First-principles data

Calculations on a freestanding sheet of lutetium oxybromide (LuOBr) (bilayer, 0° twist, Br atop Lu) with HISS+SOC yield a computed minimum direct band gap of 5.546 eV. With HSE06+D3, we obtain for a sheet of BSe (two layers, turned 180°, Se over Se) a computed minimum direct band gap of 4.059 eV and an interlayer binding energy of the bilayer of 0.171 J/m2. Calculations on a freestanding sheet of PbAt2 (double layer, interlayer rotation 180°, At–At eclipsed across the interface) with r2SCAN+rVV10+SOC yield a computed minimum direct band gap of 1.116 eV.